## a-InGaZnO4 (cooling rate 3 K/ps), Ga atom (bonded to 4 O; 2.49 Å from the defect) at interstitial H (charge -1; as a hydroxyl; nearest metals Ga at 2.5 Å, Zn at 2.5 Å, In at 2.6 Å, In at 2.6 Å and Zn at 3.3 Å)
r²SCAN results
remark: not checked against measurements; a learned potential made the glass; it may ionize in a larger cell; metals trap two of the electrons, and in HSE06 such forms are almost never as stable as charge +1; without the cell's charged background, about 0.2 eV higher per unit of positive charge; with the core hole its sign may differ
Ga 1s XPS binding energy shift (initial-state approximation) referenced to the mean of all Ga sites in the defect-free film: -0.19 eV
initial-state contribution to the Ga 1s binding energy shift, referenced to the same atom with no defect present: 0.04 eV